{"compound": "adsorbed I atom on CH2CHCH2-precovered Ru(0001), CH2CHCH2 precoverage 2.9 × 10¹⁴ cm⁻²", "system": "slab cell with a surface area of 1.02 nm²", "method": "rev-vdW-DF2", "shortest bond from adsorbate I to surface Ru [Å]": 2.76}